Simulation summary

At the PBEsol+DMFT level, an Y₂FeGa₆(111) slab (Fm3̄m) (9.9 Å film) shows a computed bandgap energy of 0.00 eV.
According to r²SCAN+D3(BJ), a neutral K vacancy in KAuO2 (Cmcm) (48-atom cell, from the pure elements) (remark: doubtful: it includes the strain energy of another functional's geometry) has a defect formation energy of 4.28 eV.
According to r2SCAN, the (100) surface of RuIn3 (P42/mnm) (14.0 Å film) has a WF of 4.05 eV.
According to SevenNet-0 (machine-learned potential), Ti_Y in YFeSi (P4/nmm) (1 in 8) has a substitutional energy of 0.06 eV.
At the PBEsol level, a Pt₅NiGeSi₂(100) slab (I4̄m2) (5.8 Å film) (remark: doubtful: the cell's symmetry or starting geometry may have kept it from a lower structure) shows a WF of 5.05 eV.
According to PBEsol+DMFT, Nb₆CuP₂ (P6̄2m) has a long-time d-shell moment in the paramagnet (maximum over sites) of 0.133 Bohr magnetons, a maximum instantaneous local moment of a d shell of 1.740 Bohr magnetons and a mass enhancement m*/m of 1.111.
At the PBEsol level, Sc₃Zr₂N₄ (R3̄m) shows an incompressibility of 171 GPa.
According to r2SCAN, a Cs₂N₃Br(100) slab (P4/mbm) (12.5 Å film) has a conduction band minimum below the vacuum level of 0.67 eV.
According to HSE06, a Nb₁₀Mo(001) slab (C2/m) (6.2 Å film) (remark: doubtful: it includes the strain energy of another functional's geometry) has a γ_surf of 2.62 J/m².
At the TM level, a B₅As₃Sb₂(100) slab (C2) (15.7 Å film) shows a computed minimum direct energy gap of 0.462 eV.
At the PBEsol level, LaHfAu₂Ga₂ (P6̄m2) shows a C33 of 125.4 GPa, a C44 of 50.35 GPa, a Poisson's ratio ν_H in the Hill approximation of 0.291, an aggregate compressional wave velocity V_P of 3.922 km/s, a transverse wave speed c_T in a polycrystalline solid of 2.128 km/s and a Θ_D (elastic) of 259.1 K.
At the r2SCAN level, the (110) surface of Hf2Pt2GaBi (I-42d) (8.9 Å film) shows a γ_surf of 1.71 J/m².
According to HSE06+D3(BJ), Zr₃VTe₈ (R3̄m) has a computed bandgap energy of 0.00 eV.
At the r2SCAN level, the (0001) surface of Cu3In2 (P-3m1) (21.5 Å film) shows an average nearest-neighbor distance ⟨d_NN⟩ of 2.566 Å, a film thickness (nucleus to nucleus) of 19.69 Å and a smallest interatomic separation of 2.542 Å.
According to GFN1-xTB (tight binding), AgCu₂I₂Br₂ (Cmm2) has a D(E) averaged from about 0.4 eV below to about 0.4 eV above E_F of 1.925 states/eV per atom.
At the r2SCAN level, Cr_Ti in TiN (1 in 16) shows a lattice constant a of 4.228 Å, an average of the 6 shortest interatomic distances from the doping site of 2.091 Å and a volume change per atom of -0.316 %.